1. GaMg2O8Ti3 (R-3m, rhombohedral): SevenNet-0 (machine-learned potential) atomic volume 11.1 A^3/atom
2. Ag2AsK2PRb2 (P1, triclinic), P1 order with 50% unlike pairs: GGA-PBEsol atomic volume 29.5 A^3/atom